First-principles data

At the DFT-HSE06 level, oxygen vacancy (V_O) in the vicinity of the Al2O3/Ge(001) interface (6.0 Å inside amorphous Al2O3 from interface 1 between Al2O3 and the upper (001) surface of Ge, 3-fold Al-coordinated site) (remark: one site in one model; one charge is only metastable; includes a wider rearrangement of the stack; this method missed its lab check) shows an E_t − E_v (+1/0), Ge of 1.31 eV, a thermodynamic transition level (+1/0), energy below the conduction band minimum of Ge of -0.64 eV, a Fermi level above the amorphous Al2O3 VBM at which charge states +1 and 0 have equal formation energy of 3.57 eV and a (+1/0) charge transition level below the CBM of amorphous Al2O3 of 1.86 eV.
At the TASK level, a regular Ge-Ge bond with added F near the interface of GeO2 on Ge(001) (in the germanium, 1.1 Å away from interface 1) (remark: one site in one model; a metastable level in HSE06; the same calculation in HSE06 missed its lab check) shows an E_t − E_v (+1/0), Ge of 0.29 eV.
According to TASK, interstitial H near the Ge(001)/HfO2 interface (3.9 Å from interface 1 into the Ge, upper Ge(001)–HfO2 interface, q = +1: bonded to 1 Ge, q = -1: bonded to 1 Ge) (remark: one site in one model; a metastable level in HSE06; its depth differs with its charge; the same calculation in HSE06 missed its lab check) has an E_t − E_v (0/-1), Ge of 0.20 eV.